Simulation summary

Os₂LaSi₂ (I4/mmm); LAK (remark: not checked against measurements); ρ₀λ product along a (constant mean free path approximation): 22.4 ×10⁻¹⁶ Ω m²; c-axis ρ₀λ figure of merit in the constant-mean-free-path approximation: 10.1 ×10⁻¹⁶ Ω m²; ρλ averaged over directions at constant λ: 15.9 ×10⁻¹⁶ Ω m²
Rh₃ScB (Pm3̄m), at the r2SCAN equilibrium geometry; r2SCAN + SOC; resistivity–mean free path product, constant-λ approximation: 12.5 ×10⁻¹⁶ Ω m²
D022 TiAl₃, D0_22 structure; r2SCAN + SOC (remark: not checked against measurements); ρ₀λ product along a (constant mean free path approximation): 13.9 ×10⁻¹⁶ Ω m²; c-axis ρ₀λ figure of merit in the constant-mean-free-path approximation: 15.1 ×10⁻¹⁶ Ω m²; ρλ averaged over directions at constant λ: 14.3 ×10⁻¹⁶ Ω m²
Y3Ni7B2 (P63/mmc), r2SCAN structure; LAK; ρ₀λ product along a (constant mean free path approximation): 21.6 ×10⁻¹⁶ Ω m²; c-axis ρ₀λ figure of merit in the constant-mean-free-path approximation: 15.6 ×10⁻¹⁶ Ω m²; ρ·λ (constant-MFP model, with ρ taken as 3/Tr σ): 19.1 ×10⁻¹⁶ Ω m²
Pb₅Rh₄ (Fmmm), r2SCAN-relaxed structure, a < b < c; PBEsol; ρ₀λ product along a (constant mean free path approximation): 32.9 ×10⁻¹⁶ Ω m²; product of bulk resistivity and electron mean free path for current along b, with constant mean free path: 34.9 ×10⁻¹⁶ Ω m²; c-axis ρ₀λ figure of merit in the constant-mean-free-path approximation: 18.5 ×10⁻¹⁶ Ω m²; ρ·λ (constant-MFP model, with ρ taken as 3/Tr σ): 26.5 ×10⁻¹⁶ Ω m²
NiAs-type BiPt (P6₃/mmc); PBEsol (remark: not checked against measurements); ρ₀λ product along a (constant mean free path approximation): 8.82 ×10⁻¹⁶ Ω m²; c-axis ρ₀λ figure of merit in the constant-mean-free-path approximation: 12.3 ×10⁻¹⁶ Ω m²; ρλ averaged over directions at constant λ: 9.75 ×10⁻¹⁶ Ω m²
AlHfAu₂ (Fm3̄m), at the r2SCAN equilibrium geometry; r2SCAN + SOC (remark: the lattice has imaginary phonons at 295 K in one or more functionals); resistivity–mean free path product, constant-λ approximation: 13.7 ×10⁻¹⁶ Ω m²
CuS₂ (Pnnm); RPBE (remark: not checked against measurements); ρ₀λ product along a (constant mean free path approximation): 10.0 ×10⁻¹⁶ Ω m²; product of bulk resistivity and electron mean free path for current along b, with constant mean free path: 15.7 ×10⁻¹⁶ Ω m²; c-axis ρ₀λ figure of merit in the constant-mean-free-path approximation: 14.0 ×10⁻¹⁶ Ω m²; ρλ averaged over directions at constant λ: 12.8 ×10⁻¹⁶ Ω m²